Calculated properties

a calculation of the electrons' pair interaction (RPA screening on LDA's bands) gives NbZr5Hf2N8 (Immm, No. 71) a Fermi-surface-averaged screened Coulomb interaction μ of 0.22. a calculation of the electrons' pair interaction (RPA screening on LDA's bands) gives Ti6HfSc2 (P6/mmm, No. 191) a Fermi-surface-averaged screened Coulomb interaction μ of 0.31. a calculation of the electrons' pair interaction (RPA screening on LDA's bands) gives rock salt ScSe a Fermi-surface-averaged screened Coulomb interaction μ of 0.29. a calculation of the electrons' pair interaction (RPA screening on LDA's bands) gives Zr7N6H2 (R-3m, No. 166) a Fermi-surface-averaged screened Coulomb interaction μ of 0.20.